Simulation summary

[r²SCAN] monoclinic HfO2 (#14), Nb-on-Hf substitution, net charge +1 e: Hf Bader charge averaged over 3 atoms located 3.4 Å from the center of the defect = 2.65 e, Hf Bader charge averaged over 2 atoms located 3.5 Å from the center of the defect = 2.65 e, Bader charge of one Hf atom 3.6 Å from the defect center = 2.65 e, Bader charge of one O atom 3.6 Å from the defect center = -1.29 e, Bader charge of one Hf atom 3.9 Å from the defect center = 2.66 e, Bader charge of one O atom 4.4 Å from the defect center = -1.35 e